Computed values

[HSE06+rVV10 on r2SCAN+rVV10 geometries] one Ag atom on free-standing monolayer 1H-WSe2 with one Se vacancy in the upper face, where it lands from above, in a periodic sheet of 80 atoms: ε_HOMO relative to E_vac on the atom's side = -4.69 eV, energy of the lowest unoccupied state referenced to the atom-side vacuum level = -3.83 eV